{"compound": "[MoO2(C6H5O2)(OH)(H2O)] in water", "system": "distorted octahedral, singlet, ligand bound by 1 phenolic O and 1 phenolic OH, protonated at coordinated phenolic O; ligand, in any protonation state: catecholate", "method": "B3LYP-D4/C-PCM with no outer waters", "bond length from Mo to the ligand's phenolic O [Å]": 1.963, "bond length from Mo to the ligand's phenolic OH [Å]": 2.388, "bond length from Mo to oxo [Å]": 1.706, "bond length from Mo to hydroxide [Å]": 1.916, "bond length from Mo to water [Å]": 2.397}